DFT results

formula & system & functional & remark & result \\
\hline
gaseous CH2CHI & p = 10 Pa, p(N2) = 100 Pa & unimolecular rate theory on PBE0-D3(BJ) & the same calculation in ωB97M-V missed its lab check on main-group rates; faster routes may be missing & upper-limit log10 k_tot (k_tot in s⁻¹), single-step unimolecular dissociation, all channels, 100 °C -22.1; upper-limit log10 k_tot (k_tot in s⁻¹), single-step unimolecular dissociation, all channels, 200 °C -14.6; upper-limit log10 k_tot (k_tot in s⁻¹), single-step unimolecular dissociation, all channels, 300 °C -9.7; upper-limit log10 k_tot (k_tot in s⁻¹), single-step unimolecular dissociation, all channels, 400 °C -6.3; temperature at which the upper bound on the total single-step unimolecular decomposition rate constant reaches 0.01 s⁻¹ 600 °C \\
gaseous CH3CCCCH & p = 10 Pa, p(N2) = 100 Pa & unimolecular rate theory on ωB97M(2)//PBE0-D3(BJ) & the same calculation in ωB97M-V missed its lab check on main-group rates; faster routes may be missing & upper-limit log10 k_tot (k_tot in s⁻¹), single-step unimolecular dissociation, all channels, 100 °C -35.6; upper-limit log10 k_tot (k_tot in s⁻¹), single-step unimolecular dissociation, all channels, 200 °C -24.5; upper-limit log10 k_tot (k_tot in s⁻¹), single-step unimolecular dissociation, all channels, 300 °C -17.2; upper-limit log10 k_tot (k_tot in s⁻¹), single-step unimolecular dissociation, all channels, 400 °C -12.1; temperature at which the upper bound on the total single-step unimolecular decomposition rate constant reaches 0.01 s⁻¹ 755 °C \\
gaseous AlCl & 10 Pa in 100 Pa of N2 & unimolecular rate theory on ωB97M-V//PBE0-D3(BJ) & this method missed its lab check on main-group rates & upper-limit log10 k_tot (k_tot in s⁻¹), single-step unimolecular dissociation, all channels, 100 °C -64.8; upper-limit log10 k_tot (k_tot in s⁻¹), single-step unimolecular dissociation, all channels, 200 °C -49.7; upper-limit log10 k_tot (k_tot in s⁻¹), single-step unimolecular dissociation, all channels, 300 °C -39.8; upper-limit log10 k_tot (k_tot in s⁻¹), single-step unimolecular dissociation, all channels, 400 °C -32.9 \\
gaseous WF6 & p = 10 Pa, p(N2) = 100 Pa & unimolecular rate theory on PBE0-D3(BJ) & the same calculation in ωB97M-V missed its lab check on main-group rates & upper-limit log10 k_tot (k_tot in s⁻¹), single-step unimolecular dissociation, all channels, 100 °C -48.1; upper-limit log10 k_tot (k_tot in s⁻¹), single-step unimolecular dissociation, all channels, 200 °C -33.9; upper-limit log10 k_tot (k_tot in s⁻¹), single-step unimolecular dissociation, all channels, 300 °C -24.7; upper-limit log10 k_tot (k_tot in s⁻¹), single-step unimolecular dissociation, all channels, 400 °C -18.2 \\